Compound & System & Functional & Remark & Result \\
\hline
α-cristobalite SiO2(101) surface with 4.9 single silanol groups per nm² & F atom (bonded to Si; accepting an H bond from O; one of 2 alike) of intact adsorbed SiF2, coverage 0.61 per nm² & PBEsol ΔSCF on r2SCAN+rVV10 geometries & not checked against measurements; at best metastable, as a reacted form is lower & EB(F 1s) − EB(F 1s, F bonded to Si in SiF2 gas) -1.50 eV \\
hydroxylated (-111) face of monoclinic-phase HfO2 bearing 2.3 terminal and 2.3 bridging OH groups per square nanometer & F atom (bonded to Hf of the surface; accepting an H bond from O) of reacted NF3 (split into FN (on O) and 2 × F (on Hf)), coverage 0.76 per nm² & HSE06 ΔSCF on r2SCAN+rVV10 geometries & not checked against measurements; other products may be lower & EB(F 1s) − EB(F 1s, F bonded to N in NF3 gas) -6.33 eV \\